{"compound": "trigonal Au3 Sb2", "space_group": "P-3m1", "method": "r²SCAN", "CIELAB lightness L*": 90, "color coordinate a*": 0.00, "yellowness (b*)": 1, "chroma in the CIE L*a*b* colour space": 1}
{"compound": "PdC6N4H8Cl2", "space_group": "P-1", "method": "HSE", "calculated min. direct gap [eV]": 3.72, "calculated energy gap including spin-orbit interaction [eV]": 3.67}